Calculated properties

Q: What does DFT-HSE06 give for hexagonal ordered TiP0.5Sb0.5 (space group P6_3/mmc) (remark: doubtful: it includes the strain energy of another functional's geometry)?
A: The formation energy is -1.02 eV atom⁻¹.

Task: estimate the RPA@r²SCAN result for trigonal CaScPd2As2 (space group P-3m1) (remark: doubtful: it includes the strain energy of another functional's geometry).
Answer: formation energy -1.03 eV atom⁻¹